Relaxed structures from a DFT study of interstitial Cu at the P core of the 30° Shockley partial in InP (F-43m)

They can include metastable forms and reference structures, such as a clean host or a free molecule. Learned potentials proposed many of the starting structures, and made any amorphous part.

The defect in the dipole's cell (CuIn288P288, charge +1), relaxed in r2SCAN:
577
Lattice="22.3452 -20.4671 0.9988 21.172 20.4671 -0.9253 0 0 16.707" pbc="T T T"
P 13.005 9.793 -0.404
In 27.547 7.211 -0.256
P 27.512 9.77 -0.257
In 15.434 10.634 -0.273
In 29.905 10.632 -0.348
P 17.894 6.389 -0.226
P 25.141 6.37 -0.195
In 20.313 7.226 -0.191
P 20.282 9.782 -0.205
In 22.693 10.626 -0.201
P 15.464 13.194 -0.246
P 22.694 13.183 -0.159
In 17.886 14.044 -0.169
In 25.096 14.034 -0.195
In 25.217 3.814 -0.134
P 17.968 16.601 -0.071
P 25.13 16.589 -0.104
In 15.864 0.447 0.034
In 22.941 0.413 0.024
In 20.39 17.471 -0.046
P 13.525 -0.476 0.14
In 27.997 -2.98 0.236
In 13.554 -3.029 0.288
P 30.529 -7.226 0.393
P 32.975 -3.739 0.371
In 11.178 -6.57 0.49
In 32.949 -6.318 0.486
P 11.234 -4.053 0.491
P 8.741 -7.291 0.614
In 6.341 -3.001 0.747
In 35.415 -2.926 0.853
P 6.394 -0.441 0.883
In 4.059 0.474 1.002
P 42.966 -0.44 1.108
In 40.569 0.424 1.173
P 35.62 -0.395 1.284
P 4.408 3.006 1.251
In 6.857 3.839 1.31
P 6.922 6.393 1.425
In 35.928 3.88 1.52
P 9.979 -0.629 1.633
P 35.972 6.433 1.557
In 9.36 7.212 1.619
P 11.894 2.927 1.719
P 33.522 3.126 1.691
In 31.146 7.274 1.699
P 31.135 9.823 1.719
In 11.795 10.677 1.666
In 14.305 3.833 1.845
P 14.244 6.387 1.765
P 28.761 6.382 1.827
P 16.652 9.788 1.826
In 26.305 10.618 1.835
In 28.825 3.819 1.889
P 21.522 6.375 1.905
In 16.67 7.231 1.853
In 23.933 7.218 1.893
P 23.899 9.776 1.883
In 19.072 10.633 1.882
P 19.087 13.191 1.923
P 26.3 13.177 1.877
In 21.497 14.045 1.936
P 31.263 -0.453 1.98
P 19.183 2.976 1.954
P 26.425 2.967 1.958
In 21.597 3.82 1.969
P 21.573 16.602 2.039
In 23.982 17.47 2.012
P 24.174 -0.442 2.11
In 12.25 0.421 2.14
In 19.35 0.428 2.134
In 26.575 0.412 2.072
P 16.947 -0.426 2.184
P 19.532 -17.483 2.302
In 21.936 -16.619 2.255
P 22.007 -14.061 2.339
In 24.422 -13.209 2.345
In 22 -6.392 2.34
P 21.928 -3.837 2.263
In 17.11 -2.978 2.296
In 24.343 -2.993 2.271
In 33.508 0.659 2.335
In 17.203 -13.197 2.399
P 24.447 -10.651 2.375
P 17.207 -10.642 2.424
In 19.615 -9.795 2.376
In 26.867 -9.804 2.419
P 19.587 -7.239 2.357
P 26.857 -7.246 2.387
In 14.755 -6.407 2.448
P 14.715 -3.849 2.399
P 29.232 -3.837 2.358
In 31.652 -2.95 2.396
In 29.279 -6.394 2.462
In 9.968 -3.091 2.46
P 31.728 -10.682 2.563
In 12.378 -9.824 2.565
P 12.356 -7.269 2.617
P 34.163 -7.216 2.602
In 7.523 -6.447 2.695
In 36.597 -6.397 2.831
P 7.575 -3.896 2.775
In 7.828 0.437 2.807
P 36.659 -3.838 2.923
In 39.104 -3.008 3.022
P 2.978 -0.439 3.11
P 39.372 -0.459 3.242
In 0.586 0.437 3.169
In 36.98 0.372 3.353
P 8.134 2.932 3.383
P 37.1 2.957 3.573
In 10.591 3.734 3.743
P 10.585 6.314 3.73
In 34.778 7.256 3.663
In 32.379 3.981 3.807
P 32.346 6.513 3.793
In 13.002 7.219 3.835
P 13.005 9.79 3.774
In 29.921 10.631 3.81
In 27.553 7.225 3.915
P 27.519 9.786 3.916
In 15.43 10.64 3.904
P 15.454 13.202 3.932
P 15.527 2.974 3.971
P 30.034 2.967 3.965
In 17.956 3.82 4.028
In 25.216 3.817 4.038
P 17.887 6.375 3.953
P 25.148 6.375 3.979
In 20.306 7.221 3.988
P 20.283 9.779 3.972
In 22.695 10.628 3.974
P 22.702 13.189 4.014
In 17.877 14.043 4.014
In 25.102 14.048 3.965
In 30.122 0.385 4.108
P 22.813 2.969 4.065
P 17.944 16.6 4.117
P 25.204 16.609 4.078
In 20.361 17.466 4.132
P 27.731 -0.452 4.199
P 20.58 -0.438 4.208
In 15.669 0.432 4.234
In 22.976 0.417 4.19
P 23.133 -17.474 4.341
In 25.551 -16.61 4.346
In 20.723 -2.989 4.347
In 18.318 -16.63 4.399
P 25.63 -14.054 4.438
In 20.798 -13.21 4.432
P 23.209 -7.243 4.437
In 18.388 -6.396 4.448
P 18.318 -3.841 4.379
P 25.563 -3.846 4.379
In 27.984 -2.994 4.421
P 13.224 -0.429 4.367
P 18.391 -14.067 4.475
In 28.053 -13.204 4.503
P 20.815 -10.649 4.464
P 28.092 -10.643 4.519
In 16.012 -9.807 4.524
In 23.229 -9.8 4.459
P 15.984 -7.253 4.512
In 25.629 -6.401 4.464
P 32.99 -3.728 4.545
In 13.495 -2.974 4.457
P 13.611 -10.665 4.613
In 30.52 -9.792 4.632
P 30.533 -7.22 4.57
In 11.112 -6.362 4.676
In 32.953 -6.31 4.661
P 11.075 -3.769 4.665
P 8.736 -7.278 4.766
In 6.44 -2.997 4.882
In 35.456 -2.969 5.023
P 6.748 -0.445 5.008
In 4.293 0.429 5.143
In 33.594 0.652 5.133
P 42.883 -0.443 5.297
In 40.492 0.428 5.376
P 4.449 2.981 5.416
P 35.841 -0.471 5.487
In 6.881 3.827 5.465
P 6.934 6.385 5.586
In 35.954 3.89 5.679
P 35.98 6.441 5.742
In 9.365 7.212 5.788
In 11.795 10.678 5.841
P 11.842 2.902 5.927
P 33.566 3.105 5.864
P 14.23 6.366 5.947
In 31.14 7.284 5.9
P 31.139 9.839 5.892
In 14.28 3.805 6.034
In 28.813 3.827 6.031
P 28.755 6.391 6
In 16.659 7.22 6.028
P 16.648 9.78 5.999
In 26.296 10.596 6.012
P 19.188 2.973 6.129
P 26.416 2.969 6.132
In 21.601 3.817 6.145
P 21.522 6.372 6.08
In 23.933 7.211 6.067
P 23.891 9.768 6.061
In 19.069 10.627 6.058
P 19.091 13.185 6.095
P 26.238 13.156 6.066
In 21.502 14.045 6.111
P 31.47 -0.381 6.183
P 21.574 16.603 6.198
In 23.977 17.485 6.166
P 16.966 -0.437 6.282
P 24.147 -0.446 6.303
In 19.364 0.425 6.27
In 26.538 0.414 6.273
In 21.922 -16.615 6.433
P 19.514 -17.48 6.478
P 22.001 -14.057 6.515
In 24.414 -13.197 6.522
P 24.447 -10.641 6.55
P 19.584 -7.238 6.544
In 21.997 -6.394 6.522
P 14.708 -3.867 6.519
P 21.924 -3.839 6.45
P 29.259 -3.814 6.531
In 17.108 -2.987 6.455
In 24.339 -2.995 6.453
In 17.21 -13.194 6.576
P 17.207 -10.638 6.612
In 19.616 -9.794 6.558
In 26.87 -9.794 6.599
P 26.867 -7.235 6.563
In 14.783 -6.422 6.6
In 29.291 -6.376 6.638
In 31.682 -2.906 6.571
In 12.123 0.43 6.559
P 31.729 -10.683 6.738
In 12.395 -9.851 6.695
P 12.382 -7.296 6.678
P 34.16 -7.216 6.779
In 7.443 -6.538 6.817
In 9.979 -2.975 6.836
In 36.594 -6.4 7.02
P 7.54 -3.908 7.033
P 36.646 -3.843 7.13
In 39.084 -2.993 7.211
P 3.007 -0.424 7.197
In 7.666 0.465 7.241
In 0.607 0.439 7.283
P 39.313 -0.442 7.466
In 36.92 0.451 7.608
P 8.089 2.976 7.584
P 9.934 -0.58 7.763
P 37.101 3.007 7.763
In 34.765 7.271 7.842
In 10.561 3.754 7.947
P 10.575 6.328 7.91
In 32.365 3.899 7.955
P 32.354 6.458 7.962
In 12.997 7.223 8.013
P 13.005 9.793 7.95
In 29.924 10.594 7.993
P 15.553 2.974 8.145
P 29.998 3.001 8.13
P 17.893 6.387 8.128
In 27.551 7.216 8.099
P 20.281 9.781 8.15
P 27.515 9.785 8.097
In 15.434 10.634 8.081
P 15.465 13.194 8.108
In 30.177 0.452 8.212
P 22.812 2.968 8.246
In 17.969 3.836 8.2
In 25.219 3.817 8.22
P 25.144 6.376 8.159
In 20.312 7.225 8.164
In 22.692 10.625 8.155
P 22.688 13.183 8.198
In 17.887 14.044 8.186
In 25.083 14.043 8.18
P 27.784 -0.434 8.345
P 17.965 16.601 8.28
P 25.12 16.595 8.251
In 20.385 17.472 8.304
Cu 9.102 -5.039 8.373
P 20.534 -0.433 8.394
In 15.863 0.444 8.389
In 22.941 0.414 8.378
P 23.139 -17.474 8.505
In 25.559 -16.611 8.502
In 20.704 -2.984 8.525
P 13.514 -0.475 8.496
In 18.331 -16.62 8.585
P 25.633 -14.056 8.602
In 20.802 -13.206 8.612
P 20.821 -10.647 8.642
In 23.235 -9.797 8.638
P 23.217 -7.24 8.614
In 18.372 -6.391 8.63
In 25.636 -6.393 8.639
P 18.293 -3.834 8.56
P 25.577 -3.837 8.554
In 13.577 -3.025 8.627
In 27.998 -2.979 8.59
P 18.395 -14.06 8.655
In 28.06 -13.217 8.67
P 28.093 -10.654 8.693
In 15.995 -9.802 8.706
P 15.961 -7.242 8.702
P 30.529 -7.226 8.747
P 32.976 -3.739 8.724
P 13.581 -10.634 8.802
In 30.518 -9.798 8.807
In 32.949 -6.318 8.839
In 11.29 -6.65 8.857
P 11.2 -4.07 8.857
P 8.733 -7.266 8.98
In 6.321 -2.98 9.124
In 35.416 -2.926 9.206
P 6.39 -0.426 9.241
In 4.048 0.479 9.358
P 42.965 -0.439 9.46
In 40.568 0.425 9.525
P 35.621 -0.395 9.637
P 4.405 3.009 9.605
In 6.855 3.841 9.665
P 6.922 6.395 9.778
In 35.928 3.881 9.874
P 35.972 6.434 9.914
P 9.977 -0.627 10.003
P 33.522 3.127 10.044
In 9.359 7.212 9.974
In 11.795 10.677 10.02
P 11.893 2.925 10.075
P 14.244 6.386 10.119
In 31.145 7.282 10.056
P 31.133 9.84 10.086
In 14.305 3.831 10.201
In 28.826 3.822 10.242
P 28.762 6.387 10.182
In 16.669 7.23 10.207
In 23.934 7.219 10.249
P 16.652 9.787 10.18
P 23.902 9.777 10.238
In 19.071 10.632 10.237
In 26.307 10.62 10.2
P 26.291 13.178 10.241
P 31.264 -0.453 10.333
P 19.182 2.975 10.308
P 26.427 2.969 10.312
In 21.597 3.82 10.323
P 21.523 6.375 10.259
P 19.086 13.19 10.278
In 21.496 14.045 10.297
In 26.576 0.414 10.426
P 21.561 16.603 10.39
In 23.965 17.475 10.37
P 16.944 -0.427 10.54
P 24.175 -0.441 10.464
In 12.252 0.421 10.509
In 19.348 0.427 10.488
In 21.936 -16.618 10.608
P 21.928 -3.837 10.616
In 17.098 -2.979 10.649
In 24.343 -2.992 10.624
P 19.531 -17.483 10.655
P 22.007 -14.06 10.692
In 24.422 -13.209 10.697
P 24.447 -10.651 10.727
In 19.615 -9.795 10.731
P 19.587 -7.239 10.713
P 26.857 -7.246 10.74
In 22 -6.392 10.694
P 29.233 -3.837 10.712
In 31.653 -2.95 10.749
In 33.509 0.659 10.688
In 17.204 -13.197 10.754
P 17.206 -10.641 10.783
In 26.867 -9.804 10.773
In 14.774 -6.408 10.808
In 29.279 -6.394 10.815
P 14.693 -3.851 10.756
P 31.728 -10.682 10.917
In 12.388 -9.843 10.929
In 9.963 -3.076 10.87
P 12.38 -7.286 11.012
P 34.163 -7.216 10.955
In 7.507 -6.438 11.107
P 7.555 -3.881 11.143
In 36.597 -6.397 11.184
In 7.817 0.444 11.175
P 36.659 -3.838 11.276
In 39.105 -3.007 11.376
P 2.973 -0.436 11.465
In 0.582 0.439 11.523
P 39.373 -0.459 11.596
In 36.98 0.372 11.707
P 8.136 2.938 11.736
P 37.1 2.958 11.927
In 34.778 7.257 12.022
In 10.595 3.733 12.103
P 10.585 6.314 12.084
P 32.345 6.516 12.147
P 13.005 9.79 12.128
In 32.379 3.984 12.158
In 13.002 7.219 12.19
In 29.918 10.651 12.19
P 15.527 2.974 12.326
P 30.035 2.967 12.318
P 17.887 6.375 12.307
P 25.149 6.377 12.333
In 20.307 7.222 12.342
In 27.553 7.229 12.273
P 20.285 9.78 12.325
P 27.521 9.789 12.276
In 15.43 10.64 12.258
In 22.697 10.631 12.331
P 15.453 13.201 12.286
In 25.111 14.052 12.346
P 22.814 2.969 12.418
In 17.956 3.82 12.382
In 25.217 3.819 12.392
P 22.708 13.191 12.372
In 17.876 14.043 12.369
P 25.186 16.614 12.424
In 22.976 0.418 12.543
In 30.123 0.386 12.461
P 17.943 16.6 12.472
In 20.36 17.466 12.488
P 27.732 -0.451 12.552
P 20.581 -0.438 12.561
In 15.668 0.432 12.594
P 23.131 -17.472 12.694
In 25.548 -16.606 12.701
P 18.313 -3.84 12.729
P 25.564 -3.846 12.732
In 20.719 -2.989 12.698
P 13.226 -0.43 12.729
In 18.318 -16.63 12.752
P 18.391 -14.067 12.829
P 25.629 -14.052 12.791
In 20.798 -13.21 12.786
P 20.815 -10.649 12.818
In 23.23 -9.8 12.812
P 23.209 -7.243 12.791
In 18.387 -6.395 12.806
In 25.629 -6.401 12.817
In 13.482 -2.977 12.833
In 27.984 -2.994 12.774
In 28.053 -13.204 12.858
P 28.092 -10.644 12.873
In 16.009 -9.804 12.882
P 15.984 -7.25 12.88
P 30.534 -7.22 12.923
P 32.991 -3.728 12.898
P 13.61 -10.664 12.985
In 30.52 -9.792 12.985
In 11.105 -6.353 13.048
In 32.953 -6.31 13.014
P 11.064 -3.763 13.058
P 8.732 -7.26 13.161
In 6.424 -2.991 13.282
In 35.457 -2.969 13.377
P 6.737 -0.436 13.363
In 4.288 0.435 13.5
In 33.595 0.652 13.486
P 42.883 -0.442 13.652
In 40.492 0.428 13.73
P 35.842 -0.471 13.84
P 4.445 2.987 13.771
In 6.881 3.823 13.823
P 6.934 6.383 13.941
In 35.955 3.89 14.033
P 35.981 6.44 14.098
In 9.364 7.212 14.142
P 33.565 3.105 14.215
In 11.795 10.678 14.195
P 11.842 2.892 14.282
P 14.23 6.364 14.301
In 31.139 7.29 14.254
P 31.13 9.836 14.262
In 14.276 3.802 14.389
In 28.813 3.826 14.385
P 21.525 6.375 14.434
P 28.756 6.388 14.354
In 16.658 7.219 14.382
In 23.936 7.217 14.422
P 16.648 9.779 14.353
P 23.899 9.774 14.415
In 19.069 10.627 14.411
In 26.304 10.616 14.373
P 19.091 13.185 14.449
P 26.295 13.172 14.418
P 31.47 -0.381 14.536
P 19.19 2.976 14.482
P 26.416 2.968 14.485
In 21.603 3.82 14.499
In 21.502 14.044 14.465
In 23.978 17.481 14.523
P 16.971 -0.435 14.637
In 19.366 0.427 14.623
In 26.538 0.413 14.626
P 21.573 16.602 14.554
P 24.147 -0.446 14.656
P 19.514 -17.481 14.832
In 21.921 -16.614 14.787
P 21.923 -3.839 14.801
In 17.107 -2.986 14.808
In 24.338 -2.996 14.805
P 22.002 -14.057 14.869
In 17.21 -13.193 14.93
In 24.415 -13.197 14.876
P 24.448 -10.64 14.904
In 19.616 -9.794 14.912
P 19.584 -7.237 14.899
P 26.867 -7.235 14.917
In 21.997 -6.394 14.876
P 14.714 -3.857 14.885
P 29.259 -3.814 14.885
In 31.682 -2.906 14.925
In 12.105 0.413 14.922
P 17.207 -10.637 14.967
In 26.87 -9.795 14.952
In 14.762 -6.412 14.962
In 29.292 -6.376 14.991
P 31.729 -10.683 15.091
In 12.376 -9.83 15.058
P 12.363 -7.278 15.059
P 34.16 -7.216 15.132
In 7.518 -6.451 15.266
In 9.922 -3.091 15.282
In 36.593 -6.399 15.374
P 7.528 -3.904 15.364
P 36.647 -3.843 15.485
In 39.085 -2.993 15.567
P 3.006 -0.426 15.552
In 0.608 0.439 15.638
In 7.679 0.456 15.595
P 39.313 -0.442 15.821
P 8.091 2.971 15.939
In 36.92 0.45 15.962
P 9.932 -0.62 16.099
P 37.101 3.006 16.117
In 34.763 7.276 16.195
In 10.561 3.753 16.297
In 32.366 3.896 16.307
P 10.576 6.328 16.263
P 32.354 6.452 16.312
In 12.997 7.223 16.366
P 15.556 2.979 16.498
P 29.998 2.999 16.483
In 30.177 0.45 16.566
P 22.81 2.966 16.599
In 17.97 3.839 16.553
P 20.535 -0.433 16.748
P 27.783 -0.435 16.698
P 23.139 -17.474 16.859
In 18.331 -16.621 16.939
In 25.559 -16.61 16.858
P 18.297 -3.833 16.911
P 25.576 -3.838 16.906
In 20.706 -2.984 16.877
P 18.396 -14.06 17.009
P 25.633 -14.055 16.956
In 20.802 -13.206 16.966
In 28.06 -13.218 17.024
P 28.093 -10.654 17.047
P 20.822 -10.647 16.995
In 23.235 -9.797 16.992
P 23.218 -7.24 16.967
In 18.367 -6.39 16.983
In 25.636 -6.393 16.993
In 15.989 -9.798 17.058
P 15.956 -7.239 17.055
P 13.577 -10.631 17.154
In 30.518 -9.798 17.16
